* Ag3AsO4 (R3c, no. 161): r2SCAN heat capacity per unit mass at constant volume and 298 K 0.355 kJ/(kg K)
* astrakhanite-type Na2Cd(SO4)2·4H2O: r2SCAN heat capacity per unit mass at constant volume and 298 K 0.833 kJ/(kg K)
* Mg3In2Se6 (R3, no. 146): r²SCAN+rVV10 heat capacity per unit mass at constant volume and 298 K 0.330 kJ/(kg K)
* Si2SeS3 (Cm): r²SCAN+rVV10 heat capacity per unit mass at constant volume and 298 K 0.535 kJ/(kg K)
* Mg3Al14O24 (Cm, no. 8): r2SCAN heat capacity per unit mass at constant volume and 298 K 0.790 kJ/(kg K)
* Ho3GaS6 (Cmc21, no. 36): r2SCAN heat capacity per unit mass at constant volume and 298 K 0.301 kJ/(kg K)
* C10H12S4 (P-1, no. 2): r²SCAN+rVV10 heat capacity per unit mass at constant volume and 298 K 1.05 kJ/(kg K)
* TlTbSe2 (R-3m, no. 166): r²SCAN+rVV10 heat capacity per unit mass at constant volume and 298 K 0.187 kJ/(kg K)
* Ti(SO3)2 (P21/c, no. 14): r²SCAN+U heat capacity per unit mass at constant volume and 298 K 0.742 kJ/(kg K)
* C4H4BrN2NaO3 (C2/c, no. 15): r²SCAN+rVV10 heat capacity per unit mass at constant volume and 298 K 0.777 kJ/(kg K)
* LaBS3 (Pna21, no. 33): r2SCAN heat capacity per unit mass at constant volume and 298 K 0.416 kJ/(kg K)
* AgCdInS3 (Cm, no. 8): r²SCAN+rVV10 heat capacity per unit mass at constant volume and 298 K 0.321 kJ/(kg K)